A neutral O vacancy (next to 2 Ni and 1 Te) in Ag3Ni3TeO8 (C2/m) (30-atom cell) was studied in HSE06, where its average DOS within approximately ±0.4 eV of the Fermi level equals 0.073 states/eV per atom, its total magnetic moment per cell equals 10 μB and its maximum site-projected spin moment equals 1.711 μB.
Within HSE06, neutral cobalt on the aluminum site (next to 2 Al, 5 Co and 3 Cu) in Co2Cu2Al3 (Cm) (supercell of 35 atoms) is found to have an average DOS within approximately ±0.4 eV of the Fermi level of 0.207 states/eV per atom, a spin polarization near the Fermi level of 0.33 %, a total magnetic moment per cell of 17.36 μB and a maximum site-projected spin moment of 1.977 μB.
A neutral O vacancy (6-fold site) in Ba3GaO5 (I4/mcm) (36-atom cell) was studied in HSE06, where its average DOS within approximately ±0.4 eV of the Fermi level equals 0.449 states/eV per atom.
Within PBEsol, Sr3Nb2O7 (I4/mmm) is found to have an average DOS within approximately ±0.4 eV of the Fermi level of 0.228 states/eV per atom.
CeRhPb (P-62m) was studied in PBEsol, where its average DOS within approximately ±0.4 eV of the Fermi level equals 3.512 states/eV per atom, its spin polarization near the Fermi level equals 13.61 % and its maximum site-projected spin moment equals 0.153 μB.
Within HSE06, a neutral W interstitial in NbWIrO9 (P3) (36-atom cell) is found to have an average DOS within approximately ±0.4 eV of the Fermi level of 0.227 states/eV per atom.
Within r2SCAN, a neutral H interstitial in Cu2Cr3SbSe8 (R-3m) (28-atom cell) is found to have an average DOS within approximately ±0.4 eV of the Fermi level of 0.175 states/eV per atom, a spin polarization near the Fermi level of 5.73 %, a total magnetic moment per cell of 16.62 μB and a maximum site-projected spin moment of 3.024 μB.
Within HSE06, a substitutional tin impurity at the bismuth site in MgCu4Bi (F-43m) (1 of 4 replaced) is found to have an average DOS within approximately ±0.4 eV of the Fermi level of 0.261 states/eV per atom.
Within HSE06, a neutral vacancy on the iron sublattice in C15 LaFe2 (Fd-3m) (supercell of 24 atoms) is found to have an average DOS within approximately ±0.4 eV of the Fermi level of 0.627 states/eV per atom, a spin polarization near the Fermi level of -26.15 %, a total magnetic moment per cell of 37.59 μB and a maximum site-projected spin moment of 3.093 μB.
Within r2SCAN, a substitutional germanium impurity at the gallium site in Zr5Ga2C3 (C2/m) (1 of 6 replaced) is found to have an average DOS within approximately ±0.4 eV of the Fermi level of 0.276 states/eV per atom.
Ga substituting for Ge (6-fold site) in U3Cu4Ge4 (C2/m) (1 in 12) was studied in PBEsol+SOC, where its average DOS within approximately ±0.4 eV of the Fermi level equals 1.508 states/eV per atom, its total magnetic moment per cell equals 17.99 μB, its maximum site-projected spin moment equals 1.845 μB and its maximum absolute site-resolved orbital moment m_orb equals 2.291 μB.
Within r2SCAN, neutral silicon on the cobalt site in YCoSi (P4/nmm) (supercell of 24 atoms) is found to have an average DOS within approximately ±0.4 eV of the Fermi level of 0.568 states/eV per atom, a spin polarization near the Fermi level of 3.52 %, a total magnetic moment per cell of 0.570 μB and a maximum site-projected spin moment of 0.671 μB.
A neutral vacancy on the selenium sublattice (3-fold site) in LaRh6Se8 (R-3) (supercell of 30 atoms) was studied in PBEsol, where its average DOS within approximately ±0.4 eV of the Fermi level equals 0.547 states/eV per atom.
Within r2SCAN, ordered Zr0.5Ti0.5Se2 (P2/m) is found to have an average DOS within approximately ±0.4 eV of the Fermi level of 0.177 states/eV per atom.
Within WC, a neutral vacancy on the gallium sublattice in LaNiGa (P6_3/mmc) (supercell of 24 atoms) is found to have an average DOS within approximately ±0.4 eV of the Fermi level of 0.945 states/eV per atom.
A substitutional iron impurity at the cobalt site (site 1 of 2) in Ti3TaCo8 (P-4m2) (with 6.25% iron) was studied in SOGGA11, where its average DOS within approximately ±0.4 eV of the Fermi level equals 1.432 states/eV per atom, its spin polarization near the Fermi level equals -1.43 % and its maximum site-projected spin moment equals 0.402 μB.
Within r2SCAN, Sr2Au4InSn3 (P-4m2) is found to have an average DOS within approximately ±0.4 eV of the Fermi level of 0.379 states/eV per atom.
Neutral palladium on the germanium site in La2Pd5Ge2 (P4/mmm) (supercell of 36 atoms) was studied in r²SCAN+SOC, where its average DOS within approximately ±0.4 eV of the Fermi level equals 0.411 states/eV per atom.
AuBiAs (P2_13) was studied in BLYP, where its average DOS within approximately ±0.4 eV of the Fermi level equals 0.442 states/eV per atom.
Within MS1, a substitutional phosphorus impurity at the carbon site (next to 6 Hf) in Hf2Nb2WC5 (R3m) (1 of 20 replaced) is found to have an average DOS within approximately ±0.4 eV of the Fermi level of 0.268 states/eV per atom.
Within PBEsol, SrPtCuAl5 (Imm2) is found to have an average DOS within approximately ±0.4 eV of the Fermi level of 0.284 states/eV per atom.
Within LDA, O substituting for N (site 6 of 7) in HfZr5TiN7 (Cm) (1 in 21) is found to have an average DOS within approximately ±0.4 eV of the Fermi level of 0.345 states/eV per atom.
Within optB88-vdW, Pd4Mg3Al (Im-3m) is found to have an average DOS within approximately ±0.4 eV of the Fermi level of 0.374 states/eV per atom.
Within rev-vdW-DF2, Sn substituting for Al in SrInAlGe2 (P3m1) (1 in 9) is found to have an average DOS within approximately ±0.4 eV of the Fermi level of 0.175 states/eV per atom.
A substitutional tungsten impurity at the niobium site (5-fold site) in Ba2Nb5O9 (P4/mmm) (1 of 10 replaced) was studied in HSE06 (remark: doubtful), where its average DOS within approximately ±0.4 eV of the Fermi level equals 0.129 states/eV per atom.
A substitutional molybdenum impurity at the niobium site in TiTa6Nb2 (P-3m1) (1 of 8 replaced) was studied in r2SCAN, where its average DOS within approximately ±0.4 eV of the Fermi level equals 1.291 states/eV per atom.
A substitutional aluminum impurity at the nickel site (site 1 of 4) in Fe2PtNi2 (P4mm) (with 12.5% aluminum) was studied in TASK, where its average DOS within approximately ±0.4 eV of the Fermi level equals 0.755 states/eV per atom, its spin polarization near the Fermi level equals -54.61 %, its total magnetic moment per cell equals 29.37 μB and its maximum site-projected spin moment equals 3.144 μB.
A neutral native yttrium interstitial in YCu4Ga (Cmmm) (supercell of 36 atoms) was studied in HSEsol, where its average DOS within approximately ±0.4 eV of the Fermi level equals 0.342 states/eV per atom.
Within r²SCAN+D3(BJ), a substitutional gallium impurity at the aluminum site in TaCu2Al (P4mm) (1 of 8 replaced) is found to have an average DOS within approximately ±0.4 eV of the Fermi level of 0.355 states/eV per atom.
Within HSEsol, MgPd2Ag (P4/mmm) (remark: doubtful: the average over energy may be far from the value at the Fermi level itself, and can even change the other way) is found to have an average DOS within approximately ±0.4 eV of the Fermi level of 0.222 states/eV per atom.
Within r2SCAN, neutral chromium on the zirconium site (site 1 of 4) in Zr7CrN8 (R-3m) (supercell of 48 atoms) is found to have an average DOS within approximately ±0.4 eV of the Fermi level of 0.322 states/eV per atom, a spin polarization near the Fermi level of -3.40 %, a total magnetic moment per cell of 9.504 μB and a maximum site-projected spin moment of 2.485 μB.
Within vdW-DF-cx, a substitutional tantalum impurity at the platinum site (site 1 of 2) in VPt3S8 (P-3m1) (1 of 9 replaced) is found to have an average DOS within approximately ±0.4 eV of the Fermi level of 0.441 states/eV per atom and a maximum site-projected spin moment of 1.172 μB.